Simulation summary

HISS gives amorphous InGaZnO4 (quenching rate = 270 K/ps) with one O atom replaced by F (averaged over sites, Fermi level at EC, chemical potentials from ½F2 and ½O2) (remark: a learned potential made the glass; not checked against measurements; some of its traps are shallow in r2SCAN, and may ionise in a larger cell) a formation energy (charge -1) of 0.32 eV. rev-vdW-DF2 gives cyclo-C(CH)CH(O)CHCCCH adsorbed on Ru(10-11) (remark: this method missed its lab check) a formation energy (against CH4(g), H2O(g) and H2(g)) of 6.62 eV.